CoPt3 (space group P4/mmm, No. 123) / PET-OMat-S (machine-learned potential) / formation enthalpy: -0.1 eV atom⁻¹
Y3Ni4Zn2 (space group C2/m) / r2SCAN+rVV10 / formation enthalpy: -0.3 eV atom⁻¹
KBe2BO3Cl2 (space group R32, No. 155) / SevenNet-l3i5 (machine-learned potential) / formation enthalpy: -2.4 eV atom⁻¹
W3S4Se2 (space group P3m1) / PET-OMAD-S (machine-learned potential) (remark: doubtful: it includes the strain energy of another functional's geometry) / formation enthalpy: -0.8 eV atom⁻¹
HfPdNiAl (space group P-6m2, No. 187) / GGA-PBEsol / formation enthalpy: -0.7 eV atom⁻¹
Ti4RuAl5 (space group P4/mmm, No. 123) / r²SCAN / formation enthalpy: -0.5 eV atom⁻¹
SnSiC2 (space group Pmm2) / r²SCAN / formation enthalpy: 0.8 eV atom⁻¹
Pb3Be4S3Te4 (space group R3m, No. 160) / GGA-PBEsol / formation enthalpy: -0.3 eV atom⁻¹